Computed values

compound	space group	case	functional	remark	result
pre-reaction complex of the gas-phase silylation RhCl3 + Si2Cl6 → Rh(SiCl3)Cl2 + SiCl4	-	singlet	PBE0-D3(BJ)//ωB97X-D3(BJ)	not checked against measurements; a ground state's spin is unsure	enthalpy change from the free reactants at 298 K -70.6 kJ mol⁻¹
the reaction Mo(CH3)Cl3* + H* → MoCl3* + CH4* on Mo(111)	-	-	r2SCAN+rVV10//rev-vdW-DF2	the same calculation in rev-vdW-DF2 missed its lab check; only an estimate, as no saddle converged; further bonds break past the saddle	E_act vs. separately adsorbed reactants 0.90 eV
amorphous phase of In-Ga-Zn-O with 1:1:4 cation stoichiometry	-	O atom (bonded to 2 In and 2 Zn; 3.37 Å from the defect) at an O vacancy holding one H (charge +1; as H on metal; the missing O was bonded to 2 In and 2 Zn; nearest metals In at 1.9 Å, Zn at 2.0 Å, Zn at 2.2 Å, In at 3.0 Å and Ga at 3.0 Å)	LAK on r2SCAN geometries	such values missed their lab check; a learned potential made the glass	nuclear quadrupole coupling constant C_Q of ¹⁷O 2.24 MHz
initially bare Cu(111), then modified (added N: 4.6 per nm²)	-	recoil ejection of N from the surface, kick along the outward normal to the N atom, which has 4 N-Cu bonds to the surface and lies 0.03 Å below the highest atom, 0.66 nm² cell at 0 K, one trajectory after a recoil of 5.551 eV	r2SCAN molecular dynamics	-	m(N) within the atomic spheres at t = 6.31 fs 0.00 Bohr magnetons; m(N) within the atomic spheres at t = 13.8 fs 0.76 Bohr magnetons; m(N) within the atomic spheres at t = 24.16 fs 1.47 Bohr magnetons; m(N) within the atomic spheres at t = 35.41 fs 1.71 Bohr magnetons; m(N) within the atomic spheres at t = 51.41 fs 1.84 Bohr magnetons; m(N) within the atomic spheres at t = 71.06 fs 1.90 Bohr magnetons
(OH + H)/Si0.5Ge0.5(100) (Si–OH and Ge–H on each dimer, alternate sides of the row)	-	surface Si atom (bonded to O and 2 Si, and to F of the adsorbate; 1.6 Å below the adsorbate-free surface's top heavy atom) beside reacted MoF6 (split into F5Mo (on Ge) and F (on Si)), coverage 0.82 per nm²	r2SCAN on r2SCAN+rVV10 geometries	one random arrangement of the alloy; other products may be lower	Bader effective charge of silicon in the ground state 1.57 e; Bader charge of Si with the core hole (hole charge included) 0.83 e
BF3 on non-crystalline HfO2 with 6.7 F per nm²	-	coverage 0.84 per nm², intact	rev-vdW-DF2//r2SCAN+rVV10	not checked against measurements; one small patch, and a learned potential made the glass; the surface is metastable, as it has a lower form	E_ads (negative for stable adsorption) -1.29 eV
surface reaction Co(CH2CHCH2)(CO)3(ad) → Co(CH2CHCH2)(CO)2(ad) + CO(ad) on Si-terminated CoSi2(111) after deposition of 16.1 Si atoms/nm²	-	1.49 nm² cell	optB88-vdW//rev-vdW-DF2	the same calculation in rev-vdW-DF2 missed its lab check on clean surfaces' barriers; the barrier may be too high, as the path starts above the reactants' lowest state; only an estimate, as no saddle converged	activation energy (Ea) relative to the adsorbed reactant state 0.84 eV; transition-state energy relative to the gas-phase reactant -0.21 eV
ordered Hf0.5Zr0.5O2	Pc	defect pair of a Sr substitutional on Hf and a N substitutional on O, polar orthorhombic phase, Hf and Zr in alternate (001) planes, charge 0, spin 1/2, on the O site with 2 Hf and 1 Zr at a mean 2.11 Å, about C1 symmetry, nucleus: Sr with 7 O at 2.34 to 2.93 Å and 1 N at 2.70 Å, part of the defect, 2.7 Å from the atom with the most spin	HSE	the isotropic part lacks core polarization	isotropic hyperfine interaction constant A_iso for ⁸⁷Sr 0.71 MHz; axial hyperfine constant b(⁸⁷Sr) (with A∥ = a + 2b) -0.32 MHz
Sc solute at the CSL-matched Mo(110)‖Ru(0001) interface	-	one solute atom per 1.05 nm², matched at 15:16 surface cells, rotated by 24.7°, Ru strained by 3% and 0.9%	GGA-PBEsol	the same calculation in r2SCAN missed its lab check; an idealized interface, with no sites tried inside the Ru	free-surface minus interface segregation energy per solute atom (Rice-Wang, negative = embrittling), with the solute on the Mo fracture surface -0.78 eV
bulk Ga2O3	C2/m	etch reaction 1/2 Ga2O3(s) + 3 HCl(g) + 2 CH3CN(g) → GaCl3(CH3CN)2(g) + 1.5 H2O(g)	ωB97M-V//r2SCAN+rVV10	only r2SCAN+rVV10 has a lab check's verdict	energy of the overall reaction per atom removed -1.10 eV
sublimation Mg2(C8H11N2)2(tBu)2(s) → Mg2(C8H11N2)2(tBu)2(g) (C8H11N2 has SMILES CC(C)N=Cc1ccc[n-]1)	-	molecular crystal, space group P-1, 1 formula unit per primitive cell	r2SCAN+rVV10//rev-vdW-DF2	the same calculation in rev-vdW-DF2 missed its lab check on differences between like compounds	ΔE_sub (static, no vibrations) 174.1 kJ mol⁻¹; ΔH_sub(298 K) 169.6 kJ mol⁻¹
diamond(100)-(2×1), with one H on each dimer atom	-	etch step (*C)2(*CH)CH + H2O(g) → (*C)2CH(OH) + *CH2 (H2O breaking the C-C dimer bond), 1.01 nm² cell	transition-state theory on HSE06-D3(BJ)//r2SCAN+rVV10 with a ωB97M-V cluster correction	r2SCAN+rVV10 missed its lab check on barriers; the saddle may be that of another motion	log10(r/s⁻¹) for barrier crossing per vacant site from the gas at 1 Torr and 25 °C -60.2; log10(r/s⁻¹) for barrier crossing per vacant site from the gas at 1 Torr and 250 °C -32.6; log10(r/s⁻¹) for barrier crossing per vacant site from the gas at 1 Torr and 600 °C -17.7; log10(k/s⁻¹) for barrier crossing from the adsorbed state at 25 °C -53.7